Computed values

copper sesquioxide (Cu2O3) (space group No. 65), neutral copper vacancy (site 1 of 3), 30-atom cell, Cu-rich; SevenNet-0 (machine-learned potential); formation energy 4.23 eV